First-principles data

The reaction SiCl3* + H* → SiCl2* + HCl(g) (elimination from an adsorbed fragment; the group's Cl leaves with the other site's H, and its Si atom bonds to that site) at two bonded surface atoms (Ge-SiCl3 and Ge-H) on H-terminated Si(110) (except at the reaction site) (in-plane supercell area of 1.25 nm²) was studied in r²SCAN+rVV10 (remark: the saddle may be that of another motion), where its change in the cell's outward dipole (at the transition state, from the surface before the step) equals 0.06 e Å, its Hirshfeld charge of the reacting Ge atom (at the transition state) equals -0.04 e, its Hirshfeld charge of the reacting H atom (at the transition state) equals 0.03 e, its Hirshfeld charge of the reacting Si atom (at the transition state) equals 0.33 e and its Hirshfeld charge of the reacting Cl atom (at the transition state) equals -0.17 e.
The etch step (*Si)(*SiH)2Si(OH) + H2O(g) + H2O(g) → (*SiH)2Si(OH)2 + *SiH + H2O(g) (H2O breaking the Si-Si back bond, with a second H2O as the proton's relay) on Si(110), with one H on each top Si atom (1.25 nm² cell) was studied in r²SCAN+rVV10, where its change in the cell's outward dipole (after the step, with any gaseous product gone, from the surface before the step) equals 0.09 e Å.
Within r²SCAN+rVV10, the etch step (*O)3Si(NH2) + HF(g) + H2O(g) → (*O)3SiF + H2O(g) + NH3(g) (HF replacing NH2, with H2O as the proton's relay) on (101)-oriented α-cristobalite SiO<sub>2</sub> with 4.9 single surface silanol groups per square nanometer (simulation cell of 1.63 nm²) is found to have a change in the cell's outward dipole (after the step, with any gaseous product gone, from the surface before the step) of -0.16 e Å.
The etch step (*N)2(*NH)SiF + HF(g) → (*N)2SiF2···*NH2 (HF adding across the Si-N back bond (to *NH)) on (0001) face of beta-Si<sub>3</sub>N<sub>4</sub> bearing 6.0 fluorine atoms and 6.0 NH groups per square nanometer (simulation cell of 1.50 nm²) was studied in r²SCAN+rVV10, where its change in the cell's outward dipole (at the transition state, from the surface before the step) equals -0.12 e Å and its change in the cell's outward dipole (with the products adsorbed, from the surface before the step) equals -0.17 e Å.